First-principles data

OH-terminated hexagonal La₂O₃(0001) at a coverage of 10.0 OH nm⁻², bis(ethylcyclopentadienyl)ruthenium adsorbed on a full inhibitor layer of aniline (bound by aniline + OH* → C6H6N* + H2O; 3.3 per nm²), less one molecule per cell,, 1.20 nm² cell
functional: transition-state theory on r2SCAN+rVV10
remark: not checked against measurements; the slab has a lower form; the surface has many forms, and lower ones may exist; with estimated vibrations
Arrhenius activation energy of molecular desorption (250 °C): 0.83 eV
log10 of the prefactor of molecular desorption in s⁻¹ (250 °C): 18.2
log10 of the rate constant of molecular desorption in s⁻¹ (150 °C): 8.3
log10 of the rate constant of molecular desorption in s⁻¹ (250 °C): 10.2
log10 of the rate constant of molecular desorption in s⁻¹ (350 °C): 11.5

bare TiN(100), bis(ethylcyclopentadienyl)ruthenium adsorbed on a full inhibitor layer of diethyl disulfide (bound by Et2S2 → 2 C2H5S*; 2.8 per nm²), less one molecule per cell,, 1.78 nm² cell
functional: transition-state theory on rev-vdW-DF2//r2SCAN+rVV10
remark: not checked against measurements; with estimated vibrations
Arrhenius activation energy of molecular desorption (250 °C): 0.57 eV
log10 of the rate constant of molecular desorption in s⁻¹ (150 °C): 11.4
log10 of the rate constant of molecular desorption in s⁻¹ (250 °C): 12.7